Simulation summary

r2SCAN run on Cs2SnBr4I2 (space group I4/mmm), (100) surface, 11.9 Å film finished: electron affinity (EA) = 5.13 eV
r2SCAN run on Hf2Zr3Sb3 (space group P6_3/mcm, #193), neutral Sb on the Zr site (Sb_Zr), 32-atom cell finished: electronic DOS in a window of about ±0.4 eV centered on the Fermi energy = 0.581 states/eV per atom
r2SCAN run on Ti2VMoC4 (space group R3m), Mn substituting for V, 1 in 4 finished: substitutional energy = 1.39 eV
BEEF-vdW run on Zn3Ga5 (space group R-3m, #166), Cd substitutional on Zn (Cd_Zn), 1 in 12 finished: electronic DOS in a window of about ±0.4 eV centered on the Fermi energy = 0.379 states/eV per atom
PET-OMAD-S (machine-learned potential) run on Sc2PdAg (space group Fm-3m, #225), (110) face, 7.0 Å film finished: surface energy γ = 1.21 J m-2
WC run on Ca2IrPtSn4 (space group Amm2) finished: computed bandgap energy = 0.00 eV
r²SCAN+rVV10 run on V9Ir (space group C2/m, #12), (010) face, 4.2 Å film finished: E_vac − EF = 4.78 eV
r2SCAN run on Nb4AlC2P (space group P-6m2, #187), (11-20) face, 4.8 Å film finished: surface energy γ = 2.50 J m-2
HSE06 run on indium vanadate-I, Hf substitutional on In (Hf_In) (site 2 of 2), 1 in 4 (remark: doubtful: it includes the strain energy of another functional's geometry) finished: substitutional energy = -4.95 eV
r2SCAN run on Mg14NbBi (space group P-6m2, #187), neutral Mg vacancy defect (Vac_Mg) (next to 12 Mg), 48-atom cell finished: mean outward relaxation of the nearest neighbours around the defect = -0.027 angstrom, greatest distance moved by any host atom = 0.064 angstrom
GW (G₀W₀@r²SCAN) run on Na2MnSiSe4 (space group P-4, #81), neutral Si vacancy defect (Vac_Si), 32-atom cell finished: computed widest gap in the density of states around EF = 1.707 eV
r2SCAN run on HgSnS (space group P3m1, #156), (11-20) face, 9.9 Å film (remark: doubtful) finished: film thickness t from the outermost nuclear positions = 8.183 angstrom
r2SCAN run on ScZr3N (space group Pm-3m, #221), neutral Zr vacancy defect (Vac_Zr), 35-atom cell, from the pure elements finished: defect formation enthalpy ΔHf = 3.20 eV
r2SCAN run on Ru2B3 (space group P6_3/mmc, #194), F substitutional on B (F_B) (6-fold site), 1 in 24 finished: electronic DOS in a window of about ±0.4 eV centered on the Fermi energy = 0.312 states/eV per atom
HSE06 run on Cd3S2Te (space group P3m1, #156), neutral Cd on the Te site (Cd_Te), 24-atom cell (remark: doubtful) finished: computed widest gap in the density of states around EF = 0.587 eV, total spin moment per cell = 0.000 μ_B
MACE-MPA-0+D3(BJ) (machine-learned potential) run on CdGa4Sb4S (space group R3m) finished: G_VRH = 22.35 GPa, VRH Young's modulus = 58.87 GPa, stiffness matrix element C11 = 90.67 GPa, stiffness matrix element C12 = 38.67 GPa, stiffness matrix element C13 = 30.43 GPa, stiffness matrix element C33 = 102.8 GPa